Calculated properties

formula & system & theory & remark & result \\
\hline
bare (110) face of tungsten & reaction Mo(CO)6 → Mo(CO)6* (between the inhibitors) at a full inhibitor layer of (dimethylamino)trimethylsilane (bound by SiMe3(NMe2) → SiC5H14N* + ½ H2; 2.0 per nm²), 1.48 nm² cell, gas at 10 Pa & transition-state theory on r2SCAN+rVV10 & not checked against measurements; from a constrained structure, not a true saddle; the inhibitors move aside, over an unknown barrier; the top may be a constrained point on the way into the layer; with estimated vibrations & log10 of the first-order pre-exponential factor for reaction of the adsorbed species in s⁻¹ at 250 °C 10.4; log10 of the forward rate constant from the adsorbed state (s⁻¹) at 250 °C 12.1 \\
amorphous In-Ga-Zn-O (In:Ga:Zn = 5:1:3) & In atom (bonded to 6 O; 3.48 Å from the defect) at interstitial H (charge -1; as a hydroxyl; nearest metals Zn at 2.6 Å, In at 2.6 Å, Zn at 3.0 Å, In at 3.0 Å and In at 3.2 Å) & r²SCAN & such values missed their lab check, which had only other elements; a learned potential made the glass; it may ionize in a larger cell; metals trap two of the electrons, and in HSE06 such forms are almost never as stable as charge +1; includes a lasting rearrangement of the glass & ¹¹⁵In nuclear quadrupole coupling constant (C_Q) -160 MHz; electric field gradient asymmetry parameter 0.28 \\
otherwise clean In0.25Ga0.75N(10-10) surface & reaction CH3* + H* → CH4(g) (recombinative desorption) at two bonded surface atoms (Ga-CH3 and N-H), 1.39 nm² cell & RPBE//r2SCAN+rVV10 & not checked against measurements; one random arrangement of the alloy & ΔE to the non-interacting products (reaction energy) 1.07 eV; reaction energy to the adsorbed products, before desorption 1.19 eV; desorption energy of the gaseous product -0.12 eV \\
GaN & F_i–H_i pair, charge +1, spin 1/2, about C1 symmetry, nucleus: Ga with 4 N at 1.93 to 1.96 Å, 4.32 Å from the atom with the most spin & r2SCAN on HSE06 geometries & a lower, rearranged state exists; the isotropic part lacks core polarization; in a test radical the isotropic part was over 25% off the all-electron value & isotropic hf interaction constant a of ⁶⁹Ga 19.5 MHz; b(⁶⁹Ga) (axial hf term, A∥ = a + 2b) 5.21 MHz \\
gas-phase dissociative ionization e⁻ + As(OMe) → As + OCH3⁺ (rearranged) + 2 e⁻ & - & CCSD(T)//ωB97X-D3(BJ) & not checked against measurements & thermochemical onset at 0 K 9.79 eV \\
gas-phase negative ion formation via e⁻ + SiH2ClI → SiHClI⁻ + H & - & PBE0-D3(BJ)//ωB97X-D3(BJ) & not checked against measurements & thermochemical onset at 0 K 1.10 eV \\
gas-phase reaction B(OEt)3 → BH(OEt)2 + MeCHO & - & PBE0-D3(BJ) & not checked against measurements & ΔH‡ (298 K), one step 278.3 kJ mol⁻¹; one-step activation entropy at 298 K and 1 bar 10 J/(mol K) \\
0.25 ML O(hcp)/Ru(0001)-(2×2) & C atom (bonded to N and 3 C) of intact adsorbed tBuNH2, coverage 0.99 per nm² & RPBE ΔSCF on r2SCAN+rVV10 geometries & its lab check passed, but had no case like this; the hole is probably overscreened in this small cell & C 1s BE (vs. EF, one-point calibration to experiment) 286.08 eV \\
H transfer to the surface ((CH3)3CN* → CH3C(CH2)(CH3)N* + H*) on the Si-terminated (112) slab of tetragonal MoSi2 with a preadsorbed N layer of 7.3 atoms nm⁻² & 1.24 nm² cell & rev-vdW-DF2 & the layer has a lower arrangement that the search missed; the surface itself rearranges; may include a further rebuilding of the surface & C-H bond length in the transition state (breaking bond) 1.57 Å; magnitude of the imaginary frequency at the transition state in the rigid-slab approximation 1139 cm^-1; net Bader charge on the adsorbate in the activated complex -1.82 e \\
zircon-type HfSiO4 & Mg_Hf defect, in the growth that favours it most, with chemical potentials relative to the elements of -5.11 eV for Mg and -9.38 eV for Hf & r2SCAN with HSE06 band edges & not checked against measurements & formation energy E_f of the defect with charge 0 for a Fermi level at the top of the valence band 5.11 eV; formation energy E_f of the defect with charge -2 for a Fermi level at the top of the valence band 7.20 eV; defect formation energy with EF halfway between the VBM and CBM -0.05 eV \\
chlorinated α-Al2O3(0001), with 5.1 terminal Cl and 5.1 bridging OH per nm² & surface O atom (bonded to 3 Al; 2.8 Å below the surface's top heavy atom; one of 14 alike) & r2SCAN ΔSCF on r2SCAN+rVV10 geometries & its lab check passed, but had no case like this & O 1s binding energy (referenced to the vacuum level, calibrated to one measured line) 537.76 eV; O 1s chemical shift referenced to the substrate's own O 1s line -0.36 eV; O 1s initial-state shift vs. the substrate line -0.57 eV; relaxation contribution to the O 1s chemical shift with respect to the substrate peak 0.21 eV \\
Si(111), with one H on each top Si atom & reaction Si-H* + SiCl4 → Si-SiCl3* + HCl (ligand exchange on a hydrogen-ended surface), 1.15 nm² cell & HSE06-D3(BJ)//r2SCAN+rVV10 with a ωB97M-V cluster correction & not checked against measurements & E(TS) − E(adsorbed reactants) 2.95 eV; transition-state energy relative to the separated reactants 2.58 eV; back-reaction barrier from the surface-bound products 2.36 eV; overall Ea (max. rise from any state to a later state, incl. desorption) 2.95 eV \\